With PBEsol, we obtain for Mg replacing Ga (site 1 of 2) in In2Ga3AlAs6 (#3) (on 1 of 6 sublattice sites) a substitutional energy of 0.30 eV.

Calculations on Br replacing Te (site 3 of 3) in GeBi4STe6 (#164) (on 1 of 18 sublattice sites) with rVV10 yield a substitutional energy of -0.56 eV.

With r²SCAN, we obtain for Ni substituting for Ir in IrP2 (P21/c) (1 in 12) a substitutional energy of 1.92 eV.

With PET-OMat-S (machine-learned potential), we obtain for As replacing S (next to 2 Hg, 1 Mg and 1 Zn) in Mg2Hg2ZnS5 (#8) (on 1 of 15 sublattice sites) a substitutional energy of 1.82 eV.

With PET-OMat-S (machine-learned potential), we obtain for Sn replacing Sb in Zr5FeSb3 (#193) (on 1 of 12 sublattice sites) a substitutional energy of 0.24 eV.

With r2SCAN+D3(BJ)-ATM, we obtain for Na substituting for Sr in Sr3ScRhO6 (R-3c) (1 in 12) (remark: doubtful: it includes the strain energy of another functional's geometry) a substitutional energy of 3.71 eV.

Calculations on Sc replacing Al in aluminum nitride (AlN) (#136) (on 1 of 32 sublattice sites) with r2SCAN+rVV10 yield a substitutional energy of 0.00 eV.

Calculations on Y replacing Sc (site 2 of 2) in ScInGaN3 (#156) (on 1 of 6 sublattice sites) with PBEsol yield a substitutional energy of 0.70 eV.

With PBEsol, we obtain for Te replacing Ge in zinc metagermanate ilmenite (on 1 of 8 sublattice sites) a substitutional energy of 3.69 eV.

With PET-OMat-S (machine-learned potential), we obtain for Li replacing Co in Mn2CoAl (#216) (on 1 of 8 sublattice sites) a substitutional energy of 1.08 eV.

With PET-OMat-S+D3(BJ) (machine-learned potential), we obtain for Cd replacing Sb (site 4 of 6) in BiInSb6Te12 (#1) (on 1 of 12 sublattice sites) a substitutional energy of -0.22 eV.

Calculations on Mg substituting for In in InGa2Sb3 (C2) (1 in 6) with PET-OMat-S (machine-learned potential) (remark: doubtful) yield a substitutional energy of -0.30 eV.

Calculations on Ag replacing As in cadmium diarsenide (CdAs2) (#98) (on 1 of 16 sublattice sites) with PET-MAD-S 1.6 (machine-learned potential) yield a substitutional energy of 1.88 eV.

Calculations on Ge replacing Ga (site 2 of 4) in In4Ga4SeTe7 (#6) (on 1 of 8 sublattice sites) with HSE06+D3(BJ) (remark: doubtful: it includes the strain energy of another functional's geometry) yield a substitutional energy of 1.46 eV.

With optB88-vdW, we obtain for vanadium replacing Ti (14-fold site) in Ti3NbMn4 (#47) (on 1 of 12 sublattice sites) (remark: doubtful: it includes the strain energy of another functional's geometry) a substitutional energy of 0.06 eV.

Calculations on Mg replacing In (site 2 of 3) in In3Ga2Al3As8 (#16) (on 1 of 6 sublattice sites) with SevenNet-l3i5 (machine-learned potential) yield a substitutional energy of -0.67 eV.

With HSE06, we obtain for Bi replacing Ti in AlB2-type titanium diboride (on 1 of 8 sublattice sites) a substitutional energy of 10.87 eV.

Calculations on As replacing Sn in TaSn2 (#153) (on 1 of 18 sublattice sites) with HSE06 (remark: doubtful: it includes the strain energy of another functional's geometry) yield a substitutional energy of -0.18 eV.

With HSE06, we obtain for Sn replacing Sc in Sc6MoO12 (#148) (on 1 of 18 sublattice sites) a substitutional energy of 5.68 eV.

Calculations on C replacing S (site 2 of 3) in hafnium trisulfide (HfS3) (#11) (on 1 of 24 sublattice sites) with LDA (remark: doubtful: it includes the strain energy of another functional's geometry) yield a substitutional energy of 4.40 eV.

With r²SCAN, we obtain for Al replacing Hg (site 2 of 4) in Hg7ZnTe8 (#38) (on 1 of 14 sublattice sites) a substitutional energy of -0.19 eV.

Calculations on W replacing Pd in MoSi2-type Ti2Pd (#139) (on 1 of 9 sublattice sites) with LDA (remark: doubtful: it includes the strain energy of another functional's geometry) yield a substitutional energy of 1.33 eV.

With PET-OMat-S (machine-learned potential), we obtain for P substituting for N (next to 3 Hf and 3 Sc) in Sc5Hf3N8 (R-3m) (1 in 16) a substitutional energy of 3.46 eV.

Calculations on Nb substituting for Ti (site 3 of 3) in HfTi3Al2C2 (P3m1) (1 in 12) with PBEsol yield a substitutional energy of 0.19 eV.

Calculations on Cd replacing Mg in MgPt5As (#123) (on 1 of 4 sublattice sites) with r²SCAN (remark: doubtful) yield a substitutional energy of 1.77 eV.

Calculations on Na replacing Zn in chalcopyrite-type zinc silicon phosphide (on 1 of 8 sublattice sites) with WC (remark: doubtful: it includes the strain energy of another functional's geometry) yield a substitutional energy of 1.98 eV.

With SOGGA11, we obtain for S replacing N in Sc4Ge2N (#139) (on 1 of 5 sublattice sites) (remark: doubtful: it includes the strain energy of another functional's geometry) a substitutional energy of 1.54 eV.

With HSE06, we obtain for Nb replacing Pt in platinum(II) sulfide (PtS) (#131) (on 1 of 16 sublattice sites) (remark: doubtful: it includes the strain energy of another functional's geometry) a substitutional energy of 1.48 eV.

With r2SCAN+SOC, we obtain for Sb replacing Bi in Ag2SnBiTe4 (#10) (on 1 of 4 sublattice sites) (remark: doubtful: it includes the strain energy of another functional's geometry) a substitutional energy of 0.12 eV.

Calculations on Ge replacing B (next to 2 P and 2 Sb) in B4P2AsSb (#25) (on 1 of 16 sublattice sites) with MACE-MPA-0 (machine-learned potential) yield a substitutional energy of 1.03 eV.

With PET-OMAD-S (machine-learned potential), we obtain for Ge replacing In (4-fold site) in In5S8 (#119) (on 1 of 10 sublattice sites) a substitutional energy of 0.15 eV.

With r2SCAN+D3(BJ), we obtain for Sb replacing Se (next to 2 Hg and 2 Zn) in CdHg2Zn2Se5 (#22) (on 1 of 15 sublattice sites) a substitutional energy of 1.96 eV.